Calculated properties

DFT-LDA predicts that the (11-20) facet of ZnMgSe2 (space group P3m1) (8.2 Å thick layer) (remark: doubtful: it includes the strain energy of another functional's geometry) has a surface formation energy of 0.52 J m⁻².
DFT (PBE) gives the (001) facet of B27 TiSi (9.9 Å thick layer) a surface formation energy of 2.44 J m⁻².
DFT (PBEsol) predicts that the (001) facet of ZrSi2-type HfSi2 (5.5 Å thick layer) has a surface formation energy of 1.86 J m⁻².
DFT (PBEsol) gives the (100) facet of BCT-ZnO (8.3 Å thick layer) a surface formation energy of 0.67 J m⁻².
r2SCAN meta-GGA predicts that the (110) facet of NiTiGe2 (space group Pmn21) (9.8 Å thick layer) has a surface formation energy of 0.75 J m⁻².
RPBE gives the (11-20) facet of CdPbSTe (space group R3m) (4.3 Å thick layer) (remark: doubtful: it includes the strain energy of another functional's geometry) a surface formation energy of -0.01 J m⁻².
DFT-LDA gives the (010) facet of TiHfGe2 (space group Amm2) (5.7 Å thick layer) (remark: doubtful: it includes the strain energy of another functional's geometry) a surface formation energy of 1.93 J m⁻².
PET-OMAD-S (machine-learned potential) predicts that the (11-20) facet of Cd5S4Se (space group R3m) (4.2 Å thick layer) has a surface formation energy of 0.34 J m⁻².
DFT-LDA gives the (10-10) facet of Sn2CuPt (space group P-3m1) (10.6 Å thick layer) a surface formation energy of 1.13 J m⁻².
optB88-vdW gives the (010) facet of SnCd2O4 (space group Pbam) (15.2 Å thick layer) a surface formation energy of 1.19 J m⁻².
DFT (PBE) gives the (11-20) facet of RuMgN2 (space group R3m) (8.2 Å thick layer) a surface formation energy of 0.50 J m⁻².
WC predicts that the (110) facet of B2 AlCo (22.2 Å thick layer) (remark: doubtful: it includes the strain energy of another functional's geometry) has a surface formation energy of 2.37 J m⁻².